DFT results

r2SCAN run on antifluorite magnesium germanide(111), slab thickness = 14.7 Å finished: E_vac − E_VBM = 3.32 eV
HSE03 run on BaPbSn2F8, neutral vacant F site (site 4 of 4) in a sheet, 24 atoms per supercell (remark: doubtful) finished: E_vac − E_VBM = 3.78 eV
LDA run on orthorhombic perovskite sodium antimonate(100), slab thickness = 11.0 Å finished: E_vac − E_VBM = 6.21 eV
PBE run on zinc-blende SiGe(110), 4.0 Å film with H-terminated surfaces finished: E_vac − E_VBM = 5.04 eV
r2SCAN+rVV10 run on BaAg2SnSe4(010) (space group I222), slab thickness = 7.7 Å finished: E_vac − E_VBM = 5.88 eV
SCAN run on WSSe (space group R3m), two-dimensional (2D) nanosheet, 3-layer (remark: doubtful) finished: E_vac − E_VBM = 5.89 eV
vdW-DF run on InGaS2 (space group R3m), two-dimensional (2D) nanosheet, 4-layer (remark: doubtful) finished: E_vac − E_VBM = 6.33 eV
HSE06 run on ScInN2 (space group R-3m), (11-20) surface, 14.8 Å film finished: E_vac − E_VBM = 4.62 eV
PBE+D3 run on InGaAlAs3, film, in (11-20) orientation,, ~8 Å thick, indexed on the ordered crystal's axes, outermost As replaced by N finished: E_vac − E_VBM = 5.04 eV
PBEsol run on Pb2SeTe(110) (space group P4mm), slab thickness = 9.5 Å finished: E_vac − E_VBM = 4.54 eV
r2SCAN run on cubic cadmium selenide(110) (space group F-43m), slab thickness = 4.4 Å finished: E_vac − E_VBM = 5.98 eV [experiment: CdSe (phase not stated): ionisation energy 6.62 eV (single crystal, (110) face, 1x1 surface)]
TPSS run on B4 magnesium oxide(10-10), slab thickness = 11.5 Å finished: E_vac − E_VBM = 5.37 eV [experiment: MgO (Fm-3m): ionisation energy 6.7 eV (MIES)]
PBEsol run on MgSiO3 (space group R3c), (11-20) surface, 9.8 Å film finished: E_vac − E_VBM = 6.44 eV
HSE06@PBE run on As2Se2S, sheet finished: E_vac − E_VBM = 5.71 eV
revTPSS run on Pb5S4Se(100) (space group C2/m), slab thickness = 18.5 Å finished: E_vac − E_VBM = 4.53 eV
PBE run on SnGeO4(010) (space group Pmn21), slab thickness = 9.3 Å finished: E_vac − E_VBM = 8.05 eV